Simulation summary

| Formula | System | Functional | Remark | C_Q(¹¹⁵In) [MHz] |
|---|---|---|---|---|
| amorphous InGaZnO_x (In/Ga/Zn molar ratio 2/3/1) | In atom (bonded to 6 O at 2.12 to 2.32 Å), quenched structure 5, no defects | HSE06 on r²SCAN geometries | such values missed their lab check, which had only other elements; a learned potential made the glass | 208 |